formula  space group  case  method  remark  substitution energy [eV]
BaTiO3  No. 221  Nb_{Ti} center, 1 out of 8  LDA  -  0.72
lithium niobite (LiNbO2)  -  Cl_{O} center, 1 out of 16  PBEsol  -  5.44
GaAs  P3m1  Cd substituting for Ga, 1 in 18  PBE  doubtful  0.96
TiNiSi2  No. 47  Zn_{Ni} center, 1 out of 8  r2SCAN  -  0.68
tetragonal BaO2  I4/mmm  Lu substituting for Ba, 1 in 8  PBE  -  -1.04
Zr2N2S  C2/m  As substituting for S, under +2.4% of biaxial strain in the (11-20) plane, 1 in 7  LDA  doubtful: it includes the strain energy of another functional's geometry  2.88
TaNbC  P3m1  Sc substituting for Nb, 1 in 9  PBEsol  -  0.47
ordered Mg0.4Zn0.6O  No. 12  F_{O} center (site 1 of 3), 1 out of 15  SevenNet-0+D3(BJ) (machine-learned potential)  -  1.08
fluorite-type PtAl2  -  Sn_{Al} center, 1 out of 16  PET-MAD-S 1.6 (machine-learned potential)  -  0.85
Pd5CdAs  No. 123  Si_{As} center, 1 out of 4  PET-MAD-S 1.6 (machine-learned potential)  -  -0.73
LaBiFe2O6  No. 146  Cd_{Fe} center (site 1 of 2), 1 out of 6  PBE  -  1.68
MoGeSi  No. 107  Ga_{Ge} center, 1 out of 9  PBEsol  -  0.04
WCrS2Se2  P3m1  As substituting for S (next to 3 Cr), 1 in 8  PBE  doubtful: it includes the strain energy of another functional's geometry  1.31
Cu4InAu3Sn4  No. 99  Cd_{Au} center (site 3 of 3), 1 out of 6  PET-OMat-S (machine-learned potential)  -  0.42
Cd5S2SeTe2  No. 8  P_{S} center (site 2 of 2), 1 out of 6  LDA  doubtful: it includes the strain energy of another functional's geometry  1.75
ordered Ge0.75Si0.25  No. 115  Ga_{Si} center, 1 out of 16  LDA  doubtful: it includes the strain energy of another functional's geometry  0.05